Simulation summary

formula & space group & case & method & Fermi surface complexity factor at a hole concentration of 10¹⁹ cm⁻³ and 600 K & maximum p-type power factor at 600 K (τ = 10 fs) [μW/(cm K²)] & p-type PF_max (best axis, 600 K, τ = 10 fs) [μW/(cm K²)] & thermoelectric power factor (PF) anisotropy ratio, best/worst axis, with hole doping optimised for the best axis (T = 600 K) \\
\hline
Lu3Au3Sb4 & I-43d, #220 & temperature: 600, doping: 19 & r2SCAN & 5.1 & 50.6 & 50.6 & 1.0 \\